Computed values

Compound  Space group  Functional  Lightness (L*)  a* (CIELAB colour)  CIELAB b*  Colour coordinate C* (CIELAB)
Mg2Pd3Au3  Pmmm  r2SCAN  83  0.00  4  4
RhHfSr  P4/nmm, tetragonal  r2SCAN  74  7  1  7
Nb$_3$B$_2$As  P6$_3$/mmc, hexagonal  r2SCAN  76  0.00  2  2
In$_2$Rh$_6$C  P4/mmm, tetragonal  r2SCAN  84  -2  10  10